* HgBeSe$_2$ in I-42d, tetragonal: r2SCAN with spin-orbit coupling overall share of the valence edge's spins on one axis in r2SCAN 50 %, spin splitting at the conduction edge in r2SCAN 0.000 meV, linear coefficient of the conduction edge's spin splitting in r2SCAN 0.03 eV Å, share of Rashba's pattern in the conduction edge's spins in r2SCAN 0.00 %, valley splitting of the valence edge in r2SCAN 0.000 meV
* CdZn2TeSe2 in Cc: r2SCAN with spin-orbit coupling overall share of the valence edge's spins on one axis in r2SCAN 81 %, spin splitting at the conduction edge in r2SCAN 0.000 meV, linear coefficient of the conduction edge's spin splitting in r2SCAN 0.04 eV Å, share of Rashba's pattern in the conduction edge's spins in r2SCAN 0.00 %, valley splitting of the valence edge in r2SCAN 0.000 meV